Calculated properties

[TM] LaNiRhSn2 (P4/nmm, No. 129): D(E) averaged from about 0.2 eV below to about 0.2 eV above EF = 0.513 states/eV per atom
[WC] AlO6ScY2 (C2/m, No. 12): V/N = 11.2 Å³/atom
[r2SCAN meta-GGA] AlCu5Ru (R3m, No. 160): calculated energy band gap = 0.00 eV
[DFT-LDA] Ca3CdZn3 (Imm2, No. 44): D(E) averaged from about 0.2 eV below to about 0.2 eV above EF = 0.750 states/eV per atom